{"formula": "Y₃Pd₂Si₃", "sg": "Cmcm", "case": "r2SCAN structure, axes a < b < c", "xc": "r2SCAN + Boltzmann transport with a constant relaxation time", "remark": "this method missed its lab check on Hall coefficients for a constant mean free path; so anisotropic that a polycrystal's value can lie far from the mean", "normal Hall coefficient at 295 K (low field along a, negative for n-type conduction) [×10⁻¹⁰ m³/C]": -8.39, "ordinary R_H (B ∥ b, B → 0, 295 K) [×10⁻¹⁰ m³/C]": 7.36, "low-field ordinary Hall coeff. (295 K, B ∥ c, n-type negative) [×10⁻¹⁰ m³/C]": 10.2, "ordinary ⟨R_H⟩ (295 K, B → 0, orientation average) [×10⁻¹⁰ m³/C]": 3.04}
{"formula": "clean W(110) surface", "case": "(diisopropylamino)silane adsorbed on a full inhibitor layer of aniline (bound by aniline → C6H6N* + ½ H2; 2.0 per nm²), 1.48 nm² cell, gas at 10 Pa", "xc": "transition-state theory on rev-vdW-DF2//r2SCAN+rVV10", "remark": "not checked against measurements; with estimated vibrations", "log10 θ_eq of the intact molecule at 250 °C, neglecting reactions": 0.0}
{"formula": "dissociation of adsorbed CH₂NH₂ into adsorbed CHNH₂ and H on Ni(111)", "xc": "optB88-vdW//rev-vdW-DF2", "remark": "not checked against measurements", "energy change of the surface reaction, each species adsorbed on its own [eV]": 0.08}
{"formula": "second transition state in the aqueous cleavage of the Si-O bond of SiF3-OB(OH)3⁻ (a cluster model of borosilicate glass) by F⁻", "case": "3 further explicit waters, etchant at 1 mol/L, associative path; at this point: Si-O forms", "xc": "ωB97M-V/SMD//B3LYP-D4", "remark": "continuum solvation is poor at so high a charge", "Wiberg index of the scissile Si–O bond to the leaving group": 0.69, "q_IAO(central Si) [e]": 2.00, "IAO charge on the leaving O [e]": -0.91, "Si-O WBO (bond being formed)": 0.10}
{"formula": "aqueous cleavage of the Si-O bond of Si(OPO(OH)2)(OSiH3)2-OSiH3 (a cluster model of SiO2) by water (helped by H3PO4)", "case": "3 further explicit waters, etchant at 1 mol/L, associative path", "xc": "r2SCAN-D4/SMD//B3LYP-D4", "remark": "this method missed its lab check; the change with temperature is unreliable", "lg(k/s⁻¹) per bond from Eyring theory at 80 °C and c(etchant) = 1 mol/L": 5.4, "lg(k/s⁻¹) per bond from Eyring theory at 160 °C and c(etchant) = 1 mol/L": 5.2}
{"formula": "diffusion of the Al vacancy in bulk Al3Sc", "xc": "rev-vdW-DF2", "remark": "the same calculation in r2SCAN missed its lab check", "E_mig [eV]": 0.91}
{"formula": "amorphous SiO2 with 4.1 OH per nm²", "case": "etch step (*O)SiF3 + PF5(g) → *OPF4 + SiF4(g) (PF5 breaking the last Si-O back bond; once the site has reacted with 2 HF), at the Si that starts bonded to F at 1.56, F at 1.57, F at 1.57 and O at 1.60 Å, whose 1.60 Å bond breaks, 1.45 nm² cell", "xc": "RPBE//r2SCAN+rVV10", "remark": "r2SCAN+rVV10 missed its lab check on barriers; one patch of a glass that a learned potential made; one site of one small amorphous model; the surface is metastable, as it has a lower form", "intrinsic activation barrier (referenced to the adsorbed reactants) [eV]": 1.73, "TS energy relative to isolated reactants [eV]": 2.13, "E(TS) − E(adsorbed products) [eV]": 1.47, "overall barrier height (greatest energy of any state above any preceding one, desorption steps included) [eV]": 2.13}
{"formula": "the gas-phase ligand exchange Ir(C2H4)2Cp + AlH3 → IrH(C2H4)2 + AlH2Cp", "xc": "ωB97M-V//ωB97X-D3(BJ)", "remark": "not checked against measurements; one step's saddle wasn't found in DFT", "enthalpy of the singlet transition state for step 1 of 2 relative to the separated reactants at 298 K [kJ/mol]": 37.9}